rev-vdW-DF2 run on orthorhombic SO3 in Ama2, No. 40 (remark: doubtful) finished: hole mass (harmonic mean over directions) = 2.971 m_e
HSE06+D3 run on triclinic C4H5N3O2 in P1, No. 1, uniaxial strain ∥ [100]: +3% finished: longest distance from N to its first shell of neighbours = 1.450 Å
PBEsol+DMFT run on trigonal VSn2Ga3Ca3O14 in P321, No. 150, cell parameters taken from Ca3Al3Sn2VO14 finished: largest lasting moment of a d shell in the paramagnet = 0.053 μB, largest instantaneous moment of a d shell = 1.441 μB
r²SCAN+rVV10 run on trigonal Sn2Sc6O in P-3m1, No. 164 finished: density of states within about 0.2 eV of the Fermi level = 1.167 states/eV per atom